crystal; symmetry; theory; remark; lowest optical phonon frequency at Γ (imaginary shown as negative) [cm⁻¹]
MgRh5Zn4; P4/mmm; PBEsol; -; 69.50
Sc2NiGa; P4/mmm; PBEsol; -; 103.9
Pb2Sn2SeTe3; C2/m; PBEsol; -; 28.00
NaMg2InSe4; I-42m; PBEsol; -; 59.38
Y3Pd2Zn; P-3m1; PET-MAD-S 1.6 (machine-learned potential); -; 51.01
SrRhAuGa2; P4/nmm; PBEsol; -; 52.34
AgCu; Cmmm; PBEsol; -; 79.95
MnPt2Al; P4/mmm; PET-OMat-S (machine-learned potential); not the ground state; 69.07
In2GaSb3; Imm2; PBEsol; -; 41.83
Co2PdNi; P-6m2; r2SCAN; -; 79.47
MgIrCoAl; F-43m; PET-OMat-S (machine-learned potential); -; 170.2
PtCu4; I4/mmm; SevenNet-l3i5 (machine-learned potential); doubtful: it relaxed to a cell whose proportions differ from the given one's by over 8%; 89.06